Computed values

With ωB97M-V//r2SCAN+rVV10, we obtain for the reaction Ga(py)* + pyridine(g) → Ga(py)2* (py = pyridine) at a top Ga atom (originally bonded to 3 F and 2 O) on fluorinated β-phase Ga2O3(010) with 11.6 F per square nanometre (in-plane supercell area: 1.37 nm2) (remark: not checked against measurements; a state may be metastable; crowded by its periodic images; the surface is metastable, as it has a lower form) a ΔE_uptake of the ligand of -0.09 eV.